Si0.5Ge0.5(100)-(2×1), with one H on each dimer atom, etch step (*Si)SiH3 + H(g) → *Si• + SiH4(g) (H• breaking the last Si-Si back bond; once the site has reacted with 2 H2), at a site with one Si that starts bonded to H at 1.48, H at 1.49, H at 1.49 and Si at 2.35 Å, whose 2.35 Å bond breaks, 1.22 nm² cell by rev-vdW-DF2//r2SCAN+rVV10 (remark: r2SCAN+rVV10 missed its lab check on barriers; no saddle was found; one random arrangement of the alloy; semilocal DFT tends to lower or remove radicals' barriers) -> overall barrier (largest rise from any state to a later one, desorption included) 0.29 eV